* PbSnSSe [P2/m], neutral Pb-site vacancy (next to 4 S and 2 Se), supercell size: 32 atoms, reference: pure elements: PBEsol (remark: doubtful) energy of formation 1.35 eV
* MgCd<sub>4</sub>Zn<sub>3</sub>S<sub>8</sub> [Pm]: r²SCAN calculated largest E<sub>g</sub> near the Fermi energy 1.899 eV, calculated HOMO-LUMO energy gap ΔE<sub>HL</sub> 1.899 eV
* antiperovskite Ti<sub>3</sub>AlC, As dopant on an Al site, 14.3% As-doped: HSE06 average DOS within approximately ±0.4 eV of the Fermi level 0.493 states/eV per atom
* Ti<sub>4</sub>GeC<sub>2</sub>P [P-6m2], neutral antisite P on the Ge sublattice, 32-atom host supercell: r²SCAN average DOS within approximately ±0.4 eV of the Fermi level 0.415 states/eV per atom
* Ca<sub>4</sub>IrO<sub>6</sub> [R-3c], Fe dopant on an Ir site, 1 in every 4 substituted: r²SCAN+rVV10 total magnetic moment per cell 5 Bohr magnetons, maximum local spin moment 1.786 Bohr magnetons
* LaPd<sub>4</sub>Zn<sub>8</sub> [C2/m], Ni dopant on a Zn site (14-fold site), 1 in every 16 substituted: PBEsol average DOS within approximately ±0.4 eV of the Fermi level 0.447 states/eV per atom
* Hf<sub>2</sub>TiNbSi<sub>8</sub> [C222], Sc dopant on a Hf site, 1 in every 8 substituted: AM05 (remark: doubtful: it includes the strain energy of another functional's geometry) ΔE<sub>sub</sub> 0.45 eV
* TlAu3O6 [C2/m], sheet, 1 layer: r²SCAN+rVV10 cleaving energy 0.58 J/m^2
* Sc<sub>4</sub>TiN<sub>5</sub> [I4/mmm], neutral Sc-site vacancy (site 1 of 2), supercell size: 50 atoms, reference: pure elements: HSE06 (remark: doubtful: it includes the strain energy of another functional's geometry) energy of formation 6.19 eV
* Mg<sub>3</sub>Au<sub>2</sub>In (1 0 1) [P4/mmm], d<sub>slab</sub> = 9.4 Å: PET-MAD-S 1.6 (machine-learned potential) surface energy σ 0.98 J/m^2
* AgNCO [P2<sub>1</sub>/m], Se dopant on an O site, 1 in every 8 substituted: r²SCAN+D3(BJ) lattice parameter a 3.376 Å, cell length b 6.295 Å, c 5.645 Å, average distance from the dopant site to its nearest neighbor 1.747 Å, relative change in mean atomic volume 5.486 %
* Sc<sub>3</sub>PdPt<sub>2</sub>Sn<sub>3</sub> [P-62m]: PBEsol average DOS within approximately ±0.4 eV of the Fermi level 0.379 states/eV per atom
* titanium disilicide [P3<sub>2</sub>12], Pd dopant on a Si site, 1 in every 18 substituted: HSE06 average DOS within approximately ±0.4 eV of the Fermi level 0.364 states/eV per atom
* TaNbSn (1 1 0) [I4mm], d<sub>slab</sub> = 12.4 Å: r²SCAN surface energy σ 1.69 J/m^2
* SrPb<sub>2</sub>F<sub>6</sub> (0 0 1) [Immm], d<sub>slab</sub> = 18.6 Å: PBEsol surface energy σ 0.30 J/m^2
* Al2MoO6 [P42/mnm], (100) surface, 6.7 Å film: HSE12s calculated smallest valence-to-conduction band gap at the same k-point 2.146 eV